Simulation summary

* Al1 Cr2 Ga1 S6 (#8): optPBE-vdW (remark: doubtful) hole mass (harmonic mean over directions) 2.996 m_e
* Al2 Cd2 Se3 Te2 (#164): SCAN hole mass (harmonic mean over directions) 0.690 m_e
* Al1 In2 P1 Te3 (#8): r2SCAN (remark: doubtful) hole mass (harmonic mean over directions) 0.331 m_e
* Be2 Hg2 S3 Se1 (#6): optPBE-vdW hole mass (harmonic mean over directions) 0.367 m_e, shear modulus (Hill average) 27.19 GPa, Young's modulus (Hill average) 71.32 GPa, highest zone-centre vibration of the computed cell 554.5 cm⁻¹, Poisson's ratio (Hill average) 0.311, longitudinal speed of sound in a polycrystal 4.100 km/s
* Sr2In2O5 (C2/m): PBEsol (remark: doubtful) hole mass (harmonic mean over directions) 1.569 m_e
* As5 Ga1 Sb4 (#8): r2SCAN+D4+SOC (remark: doubtful) hole mass (harmonic mean over directions) 0.742 m_e
* ordered Ba0.25Ca0.75Se (#123): LDA hole mass (harmonic mean over directions) 0.358 m_e
* Ca1 Pb1 Se2 (#166): PBEsol hole mass (harmonic mean over directions) 0.266 m_e, shear modulus (Hill average) 30.09 GPa, Young's modulus (Hill average) 75.83 GPa, elastic constant C11 88.17 GPa, elastic constant C12 27.38 GPa